Formula, Space group, System, Functional, Result
zinc-blende SiGe (110) surface, -, "slab thickness 3.9 Å, H-passivated", HSEsol, electron affinity 2.6 eV
BSb, F-43m, "neutral Sb vacancy, 32-atom cell", HSE06+D3(BJ)-ATM, computed widest DOS gap near the Fermi level EF 0.253 eV; computed HOMO-LUMO gap 0.000 eV; total magnetic moment per cell 1 Bohr magnetons; maximum site-projected spin moment 0.116 Bohr magnetons